Computed values

crystal & symmetry & method & remark & lowest plasmon energy ħω_p (highest-conductivity or averaged polarization) [eV] \\
\hline
Y4SbSe3 & I4/mmm & r2SCAN, for the best-conducting or the mean polarisation & - & 2.00 \\
monoclinic Hf1 La4 N5 & C2/m & r2SCAN, for the best-conducting or the mean polarisation & - & 1.26 \\
monoclinic Cs4 O1 Rb2 & P2$_{1}$/m & r2SCAN, for the best-conducting or the mean polarisation & - & 2.19 \\
orthorhombic Hg1 Na2 Pb1 & Cmcm & r2SCAN, for the best-conducting or the mean polarisation & above a zero of ε1 at 0.46 eV that is too damped to count & 8.96 \\
tetragonal La1 Os1 Si3 & I4mm & r2SCAN, for the best-conducting or the mean polarisation & above a zero of ε1 at 0.77 eV that is too damped to count & 15.95 \\
rhombohedral As2 Hg1 Sn2 & R-3m & r2SCAN+rVV10, for the best-conducting or the mean polarisation & above a zero of ε1 at 1.38 eV that is too damped to count & 13.86 \\
Au5Si2 & Cmcm & r2SCAN, for the best-conducting or the mean polarisation & above a zero of ε1 at 6.54 eV that is too damped to count & 12.49 \\
YCu2Sn2 & P4/nmm & r2SCAN, for the best-conducting or the mean polarisation & above a zero of ε1 at 1.54 eV that is too damped to count & 13.50 \\